Calculations on NbPb8Se (P-3m1, #164) with r2SCAN yield a volume per atom of 29.2 Å^3/atom.
With r²SCAN+U, we obtain for SrMnO2 (Pnma, #62) a net magnetization of 0.00 μB per atom.
Calculations on Pd6SnSb (Fm-3m) with r2SCAN yield an enthalpy of formation of -0.43 eV per atom.
Calculations on TiBr2Cl (P-1, #2) with r²SCAN+rVV10 yield a ρ_calc of 3.77 g cm⁻³, a decomposition energy (negative if stable) of 0 meV atom⁻¹ and an energy of cohesion of 3.92 eV per atom.
Calculations on NiHfTa2O8 (P2, #3) with PBE yield an enthalpy of formation of -2.60 eV per atom.
With r²SCAN+U, we obtain for Tl2Cr3F9 (P1, #1) a theoretical electronic band gap of 1.06 eV.
Calculations on zinc blende ZnO with r²SCANh yield a theoretical electronic band gap of 2.03 eV. Experiment gives it a band gap of 3.27 eV (zinc blende).
Calculations on CdFeO3 (P-1, #2) (double counting: following, kelvin: 600) with PBEsol+DMFT at 600 K yield a magnetic-ion contribution to the states at the poorer edge of that gap of 44 %.
Calculations on δ-Pd2Al3 with r2SCAN yield a volume per atom of 15.9 Å^3/atom.
With PBE, we obtain for SrMgO2 (P6_3/mmc, #194) a volume per atom of 13.2 Å^3/atom.
With PBEsol, at 300 K with vibrations, we obtain for Y2ScPt3 (Immm, #71) a finite-temperature volume V at room temperature (DFT-PBEsol, vibrations included) of 20.15 Å^3/atom.
Calculations on L12 FePd3 (Pm-3m, #221) with PBE yield a net magnetization of 1.08 μB per atom. Measurements on FePd3 (Pm-3m) find a saturation moment per atom of 1.06 μB (Cu3Au type, 300 K).
Calculations on LaNiSn2 (Cmcm, #63) with the RPA on formation and cohesion (on PBEsol's orbitals) (remark: from white Sn) yield a ΔEf^RPA of -0.73 eV per atom.
With r²SCAN0, we obtain for KPF6 (Fm-3m, #225) a theoretical direct gap Eg^dir of 11.00 eV, a ρ_calc of 2.02 g cm⁻³ and a decomposition energy (negative if stable) of 25 meV atom⁻¹. As measured, KPF6 (phase not stated) has a density of 2.591 g/cm³.
With r2SCAN, we obtain for Tl3TaTe4 (I-43m, #217) an enthalpy of formation of -0.40 eV per atom.
With PBE, we obtain for Mn2Al (P6/mmm, #191) an enthalpy of formation of -0.12 eV per atom.